Calculated properties

Q: What does r²SCAN+rVV10 give for a wurtzite Al₀.₆₇Sc₀.₃₃N(0001) thin-film capacitor with its top and bottom Al(111) electrodes shorted together (8 cation planes thick, ordered alloy with zigzag chains of the rarer cation, fcc Al strained to fit the film, abrupt single-domain model, with 1/3 N removed and 1/3 O added for each outermost cation at its top interface, polarized away from the top interface) (remark: not checked against measurements; an electrode reconstructed in the reference capacitor; includes any change in the interface's reconstruction)?
A: The energy change from the stoichiometric interface (relative to N2 and O2 at 0 K, uncorrected) is -3.08 eV per N replaced.